At the PBE0-D3(BJ)//ωB97X-D3(BJ) level, the gas-phase ion-pair formation e⁻ + CuCp(C2H4) → Cu(C2H4)⁺ + Cp⁻ + e⁻ (remark: not checked against measurements) shows a minimum energy thermochemically required for the reaction at 0 K of 7.94 eV.

According to PBE0-D3(BJ)//ωB97X-D3(BJ), the gas-phase dissociative electron attachment e⁻ + CF3CF=CHF → CHF=CF + CF3⁻ (parent molecule: (Z)-1,2,3,3,3-pentafluoropropene) (remark: not checked against measurements) has a minimum energy thermochemically required for the reaction at 0 K of 3.01 eV.